First-principles data

compound & space group & method & result & measured \\
\hline
monoclinic La2OC2N4 & C2/c, no. 15 & r²SCAN & theoretical density 4.96 g/cm3; cohesive energy E_c 6.48 eV per atom & - \\
tetragonal ZnNi9Ta2 & I4/mmm, no. 139 & GGA-PBEsol & theoretical density 11.45 g/cm3; electronic DOS g(E_F) 0.46 per eV per atom & - \\
rhombohedral BiMg4KAs2 & R-3m, no. 166 & r²SCAN+rVV10 & theoretical density 3.80 g/cm3; energy relative to competing phases 66 meV atom⁻¹; cohesive energy E_c 2.76 eV per atom & - \\
orthorhombic In2PtSr & Cmcm, no. 63 & r²SCAN & theoretical density 8.66 g/cm3; energy relative to competing phases -33 meV atom⁻¹; cohesive energy E_c 3.86 eV per atom; electronic DOS g(E_F) 0.39 per eV per atom & - \\
W2Al & P-3m1 & GGA-PBE & theoretical density 13.89 g/cm3; cohesive energy E_c 6.74 eV per atom; electronic DOS g(E_F) 0.55 per eV per atom & - \\
hexagonal ZnKP & P63/mmc, no. 194 & GGA-PBE & theoretical density 3.01 g/cm3; cohesive energy E_c 2.30 eV per atom & - \\
tetragonal Pd2CeAs2 & P4/nmm, no. 129 & GGA-PBE & theoretical density 8.53 g/cm3; energy relative to competing phases 9 meV atom⁻¹; cohesive energy E_c 4.39 eV per atom; electronic DOS g(E_F) 1.30 per eV per atom & - \\
orthorhombic MnOF & Pnma, no. 62 & GGA-PBE & theoretical density 3.70 g/cm3; energy relative to competing phases 43 meV atom⁻¹; cohesive energy E_c 4.69 eV per atom & - \\
Au2InGa3 & Pn-3m & r²SCAN & theoretical density 9.78 g/cm3; energy relative to competing phases 37 meV atom⁻¹; cohesive energy E_c 3.17 eV per atom; electronic DOS g(E_F) 0.32 per eV per atom & - \\
orthorhombic CuTiZr & Cmcm, no. 63 & GGA-PBE & theoretical density 6.47 g/cm3; energy relative to competing phases 55 meV atom⁻¹; cohesive energy E_c 5.08 eV per atom; electronic DOS g(E_F) 1.46 per eV per atom & - \\
cubic OsTcTi2 & Fm-3m, no. 225 & r²SCAN & theoretical density 10.86 g/cm3; energy relative to competing phases -30 meV atom⁻¹; cohesive energy E_c 6.64 eV per atom; electronic DOS g(E_F) 0.77 per eV per atom & - \\
rhombohedral NiLaO3 & R-3c, no. 167 & r²SCAN+U & theoretical density 7.17 g/cm3; energy relative to competing phases -41 meV atom⁻¹; electronic DOS g(E_F) 0.13 per eV per atom & density 7.212 g/cm³ (perovskite, from unit-cell volume) \\